First-principles data

Within DFT (r2SCAN), Sc2MoB6 (P6/mmm) is found to have a n(Sc 3d) per atom summed over filled states of 1.9, an EF-referenced center of mass of the occupied Sc 3d partial DOS of -3.52 eV, a n(Mo 4d) per atom summed over filled states of 5.0, an EF-referenced center of mass of the occupied Mo 4d partial DOS of -3.72 eV, a n(B 2p) per atom summed over filled states of 2.5 and an EF-referenced center of mass of the occupied B 2p partial DOS of -4.95 eV. C32H28N2S4 (P-1) was studied in r2SCAN+rVV10, where its n(S 3p) per atom summed over filled states equals 4.0 and its occupied S 3p band centre relative to the VBM equals -2.72 eV. Within DFT (r2SCAN), LaMnAl4 (Pmma) is found to have a n(La 5d) per atom summed over filled states of 2.4, an EF-referenced center of mass of the occupied La 5d partial DOS of -2.39 eV, a n(La 4f) per atom summed over filled states of 0.2, an EF-referenced center of mass of the occupied La 4f partial DOS of -1.37 eV, a n(Mn 3d) per atom summed over filled states of 6.0 and an EF-referenced center of mass of the occupied Mn 3d partial DOS of -2.25 eV. Within DFT (r2SCAN), Au5InSi (P4/mmm) is found to have a n(Si 3p) per atom summed over filled states of 3.1 and an EF-referenced center of mass of the occupied Si 3p partial DOS of -4.90 eV.